First-principles data

Within HSE06, Pt on Mg's site in MgO (space group Fm-3m) (charge 0, spin 1, about Oh symmetry, nucleus: Mg with 6 O at 2.10 to 2.12 Å, 2.99 Å from the atom with the most spin, mean of 12 alike) is found to have a magnesium-25 quadrupole coupling constant eQV_zz/h of 1.74 MHz, an EFG asymmetry parameter η of 0.20 and a net unpaired spin inside the atomic Voronoi polyhedron of -0.003 electrons.